DFT results

1. Ti(C2H6O7P2)(H2O)4⁺ (aq), octahedral, doublet, ligand bound by 2 phosphoryl O, protonated at alcohol O and phosphoryl O ×2; ligand, in any protonation state: 1-hydroxyethane-1,1-diphosphonate: ωB97M-V/SMD//B3LYP-D4 with no outer waters smallest Wiberg bond order of the Ti–O–P bonds to the ligand 0.46, max Ti–O(phosphoryl, ligand) WBI 0.69, minimum Ti–water Wiberg bond order 0.33, largest Ti–water Wiberg bond order 0.38